Simulation summary

Task: estimate the HSE06-D3(BJ)//r²SCAN+rVV10 result for the etch step (*O)SiF3 + H2O(g) → *OH + SiF3(OH)(g) (H2O breaking the last Si-O back bond; once the site has reacted with 1 HF) on OH-covered amorphous SiO2 (4.1 nm⁻²) (initial bond lengths at one Si site: Si–F 1.56, 1.57, 1.57 Å, Si–O 1.59 Å, cell area 1.45 nm²) (remark: r2SCAN+rVV10 missed its lab check on barriers; a higher saddle may lie on the way; one patch of a glass that a learned potential made; one site of one small amorphous model; the surface is metastable, as it has a lower form).
Answer: ΔE‡ relative to the adsorbed state 1.23 eV, ΔETS (relative to the separated reactants) 0.45 eV and reverse activation energy from the adsorbed products 1.09 eV

Q: What does HSE06-D3(BJ)//r²SCAN+rVV10 give for the etch step (*Si)SiBr3 + Br(g) → *Si• + SiBr4(g) (Br• breaking the last Si-Si back bond) on Si(111) with one H bonded to every outermost Si atom (1.15 nm² surface cell) (remark: this method missed its lab check on barriers; a barrierless path may exist; its electronic state is in doubt; semilocal DFT tends to lower or remove radicals' barriers)?
A: The ΔE‡ relative to the adsorbed state is 0.61 eV, the reverse activation energy from the adsorbed products is 1.48 eV and the max_(i<j) (Ej − Ei) along the reaction path, including desorption is 0.61 eV.